Within r2SCAN, ZnO (hexagonal, P63mc) with 2.78% Ce occupancy on the Zn site (1.2×10²¹ cm⁻³) (periodic array of neutral dopants, at the undoped r2SCAN lattice, second-lowest competing form, site symmetry 3m) (remark: not checked against measurements) is found to have an energy relative to the preferred form with site symmetry m of 0.20 eV, an average bond length around Ce of 2.205 Å, a d_min(Ce–NN) of 2.193 Å, a max. Ce NN distance of 2.242 Å, an off-site displacement of the cerium atom of 0.07 Å and a magnetic moment per impurity atom of 0.87 μ_B.